Simulation summary

Calculations on the (001) facet of La$_3$AlCrS$_7$ (#4) (outermost layer S, subsurface S and La) with r2SCAN yield a surface energy γ of 0.8 J m-2.